Relaxed structures from a DFT study of N on As's site at the Ga core of the Lomer edge dislocation in GaAs (F-43m)

They can include metastable forms and reference structures, such as a clean host or a free molecule. Learned potentials proposed many of the starting structures, and made any amorphous part.

The defect in the dipole's cell (As279Ga280N, charge -2), relaxed in r2SCAN:
560
Lattice="19.9079 -20.1493 -2.0116 19.9108 20.1493 1.9971 0 0 16.0337" pbc="T T T"
Ga 19.958 -18.001 -0.007
As 22.069 -16.581 -0.019
As 18.095 -16.489 -0.007
Ga 24.442 -12.298 -0.009
Ga 20.454 -12.239 -0.007
Ga 16.544 -12.132 -0.007
Ga 12.633 -11.978 -0.005
As 26.519 -10.909 -0.013
As 22.468 -10.813 -0.006
As 10.617 -10.67 -0.004
As 14.634 -10.666 -0.005
As 18.535 -10.749 -0.008
Ga 8.627 -6.672 -0.003
Ga 12.58 -6.644 -0.005
Ga 16.49 -6.548 -0.005
Ga 20.373 -6.472 -0.007
Ga 24.392 -6.471 -0.009
Ga 28.483 -6.405 -0.011
Ga 32.554 -6.405 -0.011
As 10.588 -5.332 -0.004
As 6.718 -5.222 -0.003
As 14.492 -5.204 -0.005
As 18.355 -5.031 -0.006
As 22.325 -5.028 -0.009
As 26.369 -4.985 -0.007
As 34.667 -4.986 -0.014
As 30.518 -4.886 -0.011
Ga 4.962 -1.239 -0.002
Ga 11.758 -1.13 -0.003
Ga 1.477 -0.772 0
Ga 9.293 -0.82 -0.003
Ga 15.679 -0.803 -0.005
Ga 19.699 -0.736 -0.007
Ga 23.741 -0.699 -0.006
Ga 37.295 -0.705 -0.016
Ga 27.798 -0.63 -0.011
Ga 33.25 -0.631 -0.011
Ga 8.276 1.771 1.649
Ga 10.543 -3.928 1.949
As 8.732 -2.361 1.921
As 6.321 3.38 1.934
As 19.549 -19.401 1.994
Ga 22.274 -15.152 1.986
Ga 18.312 -15.078 1.997
As 24.383 -13.788 1.97
As 20.352 -13.666 1.993
As 16.481 -13.512 1.996
Ga 18.531 -9.353 1.996
Ga 22.467 -9.367 1.997
Ga 26.508 -9.419 1.991
Ga 10.615 -9.325 1.999
Ga 14.618 -9.315 1.998
As 8.604 -8.011 2.003
As 12.613 -7.993 1.996
As 16.575 -7.922 1.997
As 20.477 -7.9 1.997
As 24.476 -7.936 1.995
As 28.506 -7.903 1.993
Ga 6.873 -3.848 1.986
Ga 14.352 -3.826 1.987
Ga 18.155 -3.616 1.998
Ga 22.135 -3.595 1.996
Ga 26.234 -3.524 1.997
Ga 34.796 -3.525 1.991
Ga 30.518 -3.382 1.994
As 12.404 -2.462 1.969
As 16.102 -2.203 1.996
As 20.049 -2.145 1.997
As 24.065 -2.122 1.999
As 36.965 -2.123 1.99
As 28.22 -2.018 1.994
As 32.816 -2.015 1.994
Ga 13.067 1.94 1.991
Ga 4.101 2.097 2.02
Ga 17.194 2.104 1.997
Ga 21.204 2.147 1.998
Ga 25.116 2.213 1.995
Ga 35.952 2.216 1.992
Ga 28.797 2.67 1.997
Ga 32.267 2.67 1.99
As 10.678 3.097 1.984
As 15.02 3.473 2
As 19.113 3.585 2
As 23.065 3.657 1.996
As 26.774 3.929 1.996
As 34.29 3.931 1.991
As 30.532 4.27 1.993
Ga 8.612 7.693 1.992
Ga 12.646 7.714 2.003
Ga 16.713 7.856 2.001
Ga 20.697 7.908 1.997
Ga 24.599 8.008 1.997
Ga 28.515 8.168 1.994
As 10.621 9.224 2
As 14.639 9.253 2.003
As 18.682 9.338 1.998
As 22.612 9.398 1.997
As 26.507 9.472 1.995
Ga 20.733 13.646 1.997
Ga 24.634 13.581 1.995
Ga 16.732 13.673 1.999
As 18.796 15.11 1.999
As 22.746 15.072 1.996
As 5.025 -2.333 2.113
As 7.768 0.559 3.863
Ga 19.948 -17.998 4
As 22.046 -16.568 3.996
As 18.087 -16.486 4.002
Ga 24.452 -12.323 3.983
Ga 20.456 -12.243 3.998
Ga 16.545 -12.132 4.001
Ga 12.633 -11.976 4.003
As 26.517 -10.915 3.992
As 18.538 -10.751 3.999
As 22.477 -10.827 3.993
As 10.618 -10.668 4.005
As 14.635 -10.666 4.001
Ga 8.638 -6.66 4.003
Ga 12.567 -6.623 3.984
Ga 16.487 -6.546 3.997
Ga 20.375 -6.476 4.002
Ga 24.393 -6.474 4
Ga 28.483 -6.407 3.999
Ga 32.555 -6.405 3.998
As 10.583 -5.292 3.962
As 6.734 -5.207 3.998
As 14.491 -5.197 3.991
As 18.357 -5.034 4.001
As 22.327 -5.03 4
As 26.37 -4.987 4.002
As 34.669 -4.986 3.995
As 30.519 -4.887 3.998
Ga 9.379 -1.231 4
Ga 11.818 -1.219 3.998
Ga 5.578 -0.78 4.01
Ga 15.675 -0.81 4.002
Ga 1.528 -0.744 4.011
Ga 19.697 -0.738 4.001
Ga 23.74 -0.699 4.003
Ga 37.308 -0.698 3.993
Ga 27.798 -0.63 3.998
Ga 33.253 -0.63 3.997
As 13.482 0.538 3.993
As 3.674 0.693 4.008
As 17.559 0.698 4.001
As 21.594 0.746 4.003
As 25.616 0.836 3.999
As 35.441 0.842 3.996
As 29.284 1.332 4.001
As 31.774 1.333 3.995
Ga 10.649 4.611 3.985
Ga 6.453 4.842 3.964
Ga 14.845 4.909 4.003
Ga 18.893 5.006 4.004
Ga 22.844 5.065 4
Ga 26.684 5.301 4
Ga 34.379 5.304 3.995
Ga 30.532 5.57 3.998
As 8.606 6.182 3.994
As 12.666 6.205 4.004
As 16.807 6.407 4.007
As 20.811 6.49 4.001
As 24.67 6.633 4.001
As 28.522 6.835 3.999
As 32.54 6.837 3.997
Ga 10.615 10.729 4.005
Ga 14.634 10.737 4.008
Ga 18.667 10.776 4.005
Ga 22.606 10.789 4.003
Ga 26.517 10.816 4
As 12.63 12.248 4.006
As 16.662 12.214 4.006
As 20.654 12.235 4.007
As 24.562 12.216 4.001
Ga 22.879 16.435 4.034
Ga 18.97 16.54 4.005
As 21.055 17.986 4.011
Ga 8.188 1.9 5.948
As 19.55 -19.4 6.003
Ga 18.305 -15.075 6.008
Ga 22.261 -15.147 6.003
As 24.354 -13.76 6.002
As 20.342 -13.66 6.006
As 16.476 -13.507 6.008
Ga 18.532 -9.353 6.003
Ga 22.476 -9.382 6.005
Ga 26.507 -9.426 6.001
Ga 10.62 -9.321 6.007
Ga 14.614 -9.308 5.999
As 8.611 -8.003 6.007
As 12.611 -7.979 5.991
As 16.576 -7.92 6.002
As 20.484 -7.909 6.004
As 24.478 -7.941 6.003
As 28.505 -7.907 6.002
Ga 10.609 -4.01 6.002
Ga 6.847 -3.854 6.01
Ga 14.384 -3.849 6.005
Ga 18.165 -3.619 6.006
Ga 22.14 -3.596 6.004
Ga 26.237 -3.524 6.005
Ga 34.807 -3.522 5.998
Ga 30.522 -3.381 6.002
As 8.785 -2.492 6.011
As 12.436 -2.498 6.002
As 5.126 -2.204 6.002
As 16.114 -2.207 6.005
As 20.055 -2.145 6.005
As 24.068 -2.122 6.007
As 36.98 -2.119 5.997
As 28.223 -2.018 6.002
As 32.823 -2.015 6.002
Ga 13.056 1.906 6.002
Ga 4.058 2.099 6.013
Ga 17.185 2.1 6.005
Ga 21.2 2.147 6.007
Ga 25.114 2.214 6.004
Ga 35.948 2.217 6.001
Ga 28.795 2.67 6.005
Ga 32.265 2.671 5.999
As 10.627 3.094 5.997
As 6.247 3.452 6.002
As 14.998 3.464 6.006
As 19.105 3.583 6.008
As 23.062 3.656 6.005
As 26.773 3.93 6.005
As 34.287 3.932 6
As 30.53 4.271 6.002
Ga 8.607 7.689 6.002
Ga 12.637 7.702 6.009
Ga 16.71 7.855 6.011
Ga 20.696 7.908 6.006
Ga 24.6 8.008 6.006
Ga 28.516 8.17 6.003
As 10.618 9.219 6.007
As 14.633 9.247 6.012
As 18.68 9.337 6.01
As 22.612 9.397 6.007
As 26.508 9.472 6.005
Ga 20.736 13.646 6.02
Ga 24.65 13.593 5.999
Ga 16.736 13.676 6.01
As 18.801 15.113 6.012
As 22.751 15.069 6.043
Ga 19.948 -17.998 8.008
As 22.046 -16.569 8.009
As 18.087 -16.487 8.011
Ga 24.451 -12.322 8.021
Ga 20.453 -12.241 8.013
Ga 16.539 -12.123 8.01
Ga 12.634 -11.973 8.012
As 26.516 -10.915 8.01
As 22.476 -10.826 8.016
As 10.62 -10.662 8.013
As 14.629 -10.651 8.012
As 18.535 -10.747 8.011
Ga 8.636 -6.663 8.014
Ga 12.592 -6.656 8.012
Ga 16.498 -6.553 8.011
Ga 20.379 -6.477 8.007
Ga 24.396 -6.475 8.007
Ga 28.486 -6.407 8.005
Ga 32.559 -6.404 8.004
As 10.611 -5.34 8.013
As 6.725 -5.217 8.014
As 14.502 -5.211 8.012
As 18.362 -5.035 8.009
As 22.33 -5.031 8.007
As 26.372 -4.987 8.009
As 34.675 -4.984 8.002
As 30.522 -4.887 8.005
Ga 9.403 -1.22 8.013
Ga 11.838 -1.23 8.013
Ga 5.567 -0.815 8.015
Ga 15.684 -0.818 8.011
Ga 1.538 -0.734 8.017
Ga 19.699 -0.739 8.009
Ga 23.74 -0.699 8.011
Ga 37.312 -0.696 8.001
Ga 27.798 -0.63 8.006
Ga 33.255 -0.63 8.006
As 7.757 0.544 8.014
As 13.489 0.533 8.012
As 3.682 0.693 8.017
As 17.561 0.698 8.009
As 21.595 0.746 8.011
As 25.616 0.836 8.007
As 35.442 0.841 8.005
As 29.284 1.332 8.009
As 31.774 1.333 8.003
Ga 10.619 4.608 8.013
Ga 6.415 4.893 8.015
Ga 14.833 4.901 8.011
Ga 18.889 5.005 8.012
Ga 22.843 5.065 8.009
Ga 26.684 5.302 8.009
Ga 34.376 5.306 8.004
Ga 30.531 5.571 8.006
As 8.59 6.191 8.014
As 12.652 6.195 8.013
As 16.798 6.4 8.012
As 20.809 6.488 8.01
As 24.67 6.632 8.01
As 28.522 6.837 8.008
As 32.538 6.84 8.006
Ga 10.614 10.725 8.013
Ga 14.634 10.735 8.015
Ga 18.669 10.778 8.016
Ga 22.614 10.793 8.008
Ga 26.522 10.823 8.007
As 12.63 12.245 8.013
As 16.664 12.214 8.013
As 20.659 12.236 8.023
As 24.569 12.223 8.006
Ga 22.977 16.536 8.011
Ga 18.996 16.553 8.012
As 21.085 18.004 8.012
As 19.549 -19.402 10.012
Ga 22.273 -15.151 10.019
Ga 18.31 -15.075 10.015
As 24.382 -13.787 10.033
As 20.351 -13.664 10.018
As 16.479 -13.508 10.013
Ga 18.529 -9.35 10.016
Ga 22.467 -9.367 10.013
Ga 26.508 -9.419 10.011
Ga 10.619 -9.32 10.019
Ga 14.613 -9.307 10.023
As 8.611 -8.003 10.021
As 12.61 -7.979 10.033
As 16.573 -7.918 10.02
As 20.477 -7.9 10.013
As 24.477 -7.937 10.012
As 28.507 -7.903 10.01
Ga 10.609 -4.01 10.024
Ga 6.847 -3.854 10.018
Ga 14.384 -3.849 10.018
Ga 18.166 -3.62 10.014
Ga 22.14 -3.596 10.012
Ga 26.236 -3.524 10.013
Ga 34.807 -3.522 10.006
Ga 30.523 -3.381 10.009
As 8.785 -2.492 10.014
As 12.436 -2.498 10.024
As 5.126 -2.204 10.028
As 16.114 -2.207 10.017
As 20.055 -2.145 10.013
As 24.068 -2.122 10.015
As 36.98 -2.12 10.004
As 28.223 -2.018 10.01
As 32.823 -2.015 10.009
Ga 13.056 1.906 10.022
Ga 4.058 2.098 10.02
Ga 17.184 2.1 10.014
Ga 21.2 2.146 10.015
Ga 25.114 2.213 10.012
Ga 35.948 2.217 10.009
Ga 28.795 2.669 10.013
Ga 32.265 2.671 10.006
As 10.627 3.093 10.029
As 6.247 3.452 10.028
As 14.998 3.463 10.017
As 19.105 3.582 10.016
As 23.062 3.655 10.013
As 26.773 3.929 10.013
As 34.287 3.932 10.007
As 30.53 4.27 10.01
Ga 8.607 7.689 10.025
Ga 12.637 7.701 10.017
Ga 16.708 7.851 10.015
Ga 20.699 7.909 10.013
Ga 24.604 8.011 10.013
Ga 28.519 8.174 10.011
As 10.618 9.219 10.019
As 14.633 9.245 10.017
As 18.679 9.331 10.013
As 22.616 9.4 10.013
As 26.512 9.477 10.012
Ga 24.644 13.591 10.012
Ga 16.744 13.679 10.015
Ga 20.764 13.679 10.014
As 18.811 15.121 10.015
As 22.786 15.117 10.013
Ga 8.188 1.9 10.081
Ga 19.958 -18 12.013
As 22.069 -16.581 12.023
As 18.095 -16.488 12.019
Ga 24.442 -12.298 12.013
Ga 20.454 -12.239 12.019
Ga 16.544 -12.132 12.018
Ga 12.633 -11.976 12.021
As 26.519 -10.909 12.015
As 22.468 -10.813 12.016
As 10.618 -10.667 12.021
As 14.634 -10.665 12.021
As 18.535 -10.749 12.019
Ga 8.638 -6.66 12.025
Ga 12.566 -6.623 12.041
Ga 16.486 -6.545 12.026
Ga 20.373 -6.473 12.018
Ga 24.393 -6.472 12.016
Ga 28.484 -6.405 12.014
Ga 32.556 -6.404 12.012
As 6.734 -5.207 12.03
As 14.49 -5.197 12.033
As 18.355 -5.032 12.02
As 22.326 -5.029 12.017
As 26.37 -4.985 12.018
As 34.67 -4.986 12.009
As 30.52 -4.886 12.013
Ga 9.379 -1.231 12.026
Ga 11.818 -1.22 12.028
Ga 5.578 -0.78 12.02
Ga 15.675 -0.811 12.021
Ga 1.528 -0.744 12.023
Ga 19.697 -0.738 12.018
Ga 23.74 -0.7 12.019
Ga 37.308 -0.698 12.009
Ga 27.798 -0.631 12.014
Ga 33.254 -0.631 12.014
As 13.482 0.537 12.031
As 3.674 0.693 12.026
As 17.559 0.697 12.018
As 21.594 0.745 12.019
As 25.616 0.836 12.015
As 35.441 0.842 12.013
As 29.284 1.331 12.017
As 31.774 1.333 12.011
Ga 10.649 4.61 12.042
Ga 14.844 4.907 12.02
Ga 18.894 5.006 12.02
Ga 22.845 5.065 12.016
Ga 26.686 5.302 12.016
Ga 34.378 5.305 12.011
Ga 30.533 5.571 12.014
As 8.605 6.182 12.034
As 12.666 6.205 12.022
As 16.806 6.405 12.019
As 20.813 6.489 12.016
As 24.672 6.633 12.016
As 28.524 6.837 12.014
As 32.54 6.84 12.013
Ga 10.616 10.729 12.022
Ga 14.636 10.737 12.019
Ga 18.67 10.777 12.012
Ga 22.614 10.793 12.018
Ga 26.522 10.823 12.017
As 12.632 12.248 12.02
As 16.665 12.215 12.016
As 20.659 12.235 12.004
As 24.569 12.223 12.018
Ga 22.977 16.535 12.015
Ga 18.996 16.553 12.019
As 21.085 18.003 12.016
As 10.583 -5.292 12.065
Ga 6.452 4.842 12.065
As 7.768 0.559 12.165
As 5.025 -2.333 13.917
As 19.531 -19.398 14.019
Ga 18.31 -15.077 14.023
Ga 22.27 -15.143 14.019
As 20.346 -13.662 14.023
As 24.353 -13.744 14.019
As 16.479 -13.512 14.022
Ga 18.531 -9.352 14.023
Ga 22.469 -9.366 14.022
Ga 26.508 -9.417 14.018
Ga 10.615 -9.326 14.027
Ga 14.618 -9.315 14.025
As 8.604 -8.011 14.025
As 12.612 -7.993 14.028
As 16.574 -7.922 14.025
As 20.477 -7.9 14.022
As 24.476 -7.935 14.021
As 28.507 -7.902 14.018
Ga 6.873 -3.848 14.042
Ga 14.352 -3.826 14.037
Ga 18.154 -3.615 14.023
Ga 22.135 -3.594 14.021
Ga 26.234 -3.524 14.022
Ga 34.796 -3.526 14.014
Ga 30.519 -3.381 14.018
As 16.101 -2.203 14.026
As 20.049 -2.144 14.022
As 24.065 -2.122 14.023
As 36.965 -2.123 14.011
As 28.221 -2.017 14.019
As 32.816 -2.015 14.018
Ga 13.067 1.939 14.034
Ga 4.101 2.098 14.013
Ga 17.194 2.104 14.022
Ga 21.205 2.147 14.023
Ga 25.116 2.213 14.02
Ga 35.952 2.216 14.016
Ga 28.797 2.67 14.021
Ga 32.267 2.67 14.014
As 10.679 3.097 14.043
As 15.02 3.472 14.023
As 19.114 3.585 14.024
As 23.066 3.656 14.021
As 26.775 3.93 14.02
As 34.29 3.931 14.015
As 30.532 4.27 14.018
Ga 8.612 7.693 14.034
Ga 12.646 7.713 14.022
Ga 16.714 7.856 14.022
Ga 20.697 7.908 14.02
Ga 24.601 8.008 14.021
Ga 28.517 8.17 14.019
As 10.622 9.224 14.026
As 14.64 9.253 14.023
As 18.683 9.338 14.018
As 22.613 9.397 14.02
As 26.508 9.473 14.019
Ga 20.736 13.646 14.007
Ga 24.65 13.592 14.025
Ga 16.736 13.675 14.022
As 18.802 15.113 14.018
As 22.751 15.068 13.983
Ga 10.543 -3.928 14.078
As 12.404 -2.461 14.058
As 8.732 -2.361 14.105
As 6.321 3.38 14.095
Ga 8.276 1.771 14.379
As 13.505 0.552 16.029
As 3.647 0.716 16.033
As 17.566 0.7 16.026
As 21.597 0.746 16.028
N 8.283 0.829 16.031
As 25.617 0.836 16.024
As 35.437 0.843 16.021
As 29.284 1.332 16.026
As 31.774 1.334 16.019
Ga 10.688 4.625 16.03
Ga 6.404 4.905 16.031
Ga 14.852 4.911 16.028
Ga 18.897 5.007 16.028
Ga 22.846 5.065 16.025
Ga 26.685 5.301 16.025
Ga 34.378 5.304 16.02
Ga 30.532 5.569 16.023
As 8.607 6.182 16.03
As 12.683 6.224 16.029
As 16.812 6.409 16.029
As 20.814 6.49 16.025
As 24.671 6.633 16.025
As 28.523 6.835 16.023
As 32.539 6.837 16.022
Ga 10.617 10.731 16.03
Ga 14.635 10.738 16.03
Ga 18.668 10.776 16.024
Ga 22.607 10.789 16.025
Ga 26.517 10.816 16.024
As 12.632 12.249 16.029
As 16.663 12.215 16.027
As 20.655 12.235 16.021
As 24.562 12.216 16.023
Ga 22.879 16.435 15.992
Ga 18.97 16.54 16.026
As 21.055 17.985 16.017
